Computed values

Cs8Mn2S9 in P1 | r²SCAN | E<sub>form</sub> -1.16 eV atom⁻¹
lanthanum tungsten nitride (LaWN<sub>3</sub>) in C2/m, #12, NSP calculation | r²SCAN | E<sub>form</sub> -1.12 eV atom⁻¹